First-principles data

Calculations on antiperovskite Fe3RhN [Pm-3m] (-0.5% biaxial strain in the (001) plane) with LDA (VWN) yield a calculated bandgap of 0.00 eV.
Calculations on Ge2SiN4 [I-42d] (-2% biaxial strain in the (001) plane) with r²SCAN yield a calculated bandgap of 3.44 eV.
With HSE06@PBE, we obtain for InGa2N3 [P63mc] (+3% uniaxial strain along [11-20]) a calculated bandgap of 1.54 eV.
With B3PW91, we obtain for Cu3TeS3Cl [R3m] (+3% biaxial strain in the (0001) plane) a calculated bandgap of 1.38 eV.